crystal & system & theory & remark & ⁶⁷Zn NQCC (C_Q) [MHz] \\
\hline
low-density amorphous InGaZnO$_{4}$ (5.24 g/cm³) & Zn atom (bonded to 4 O at 1.87 to 2.02 Å), non-defective cell, melt-quench realization 3 & HSE06 on r2SCAN geometries & such values missed their lab check; a learned potential made the glass & 30.4 \\